| Formula | Space group | System | Method | Remark | Result |
|---|---|---|---|---|---|
| HfSTe | - | freestanding sheet | DFT-LDA | - | work function φ 4.87 eV |
| trigonal Cu₂ScGaO₄ | P3̄m1, no. 164 | (1+1) SL | DFT (PBE) | doubtful | directionally averaged hole effective mass (harmonic mean) 1.419 m0 |
| trigonal Lu₂Au₂SnGe | P3m1, no. 156 | (2+2) SL | optB88-vdW | - | electronic DOS in a window of about ±0.4 eV centered on the Fermi energy 0.181 states/eV per atom |
| monoclinic Mg₃SbAs | P2/c, no. 13 | (2+2) SL | HSE06@PBE | - | calculated bandgap energy 0.98 eV |
| BN | - | sheet, two layers, parallel, N over B | hybrid DFT (HSE06) | doubtful: the step to a band edge, which was taken from another method's bands, may not hold here | conduction band minimum below the vacuum level 0.74 eV |
| orthorhombic LiSbSe₂ | Pmmn, no. 59 | - | DFT (r2SCAN) | - | enthalpy of formation -0.71 eV per atom |
| ZrSnS3Te | P1 | 3 + 3 superlattice | AM05 | doubtful: it includes the strain energy of another functional's geometry | enthalpy of formation -0.59 eV per atom |
| SnPbSeS | P4/mmm | - | PET-OMat-S (machine-learned potential) | - | volume 27.5 Å³/atom |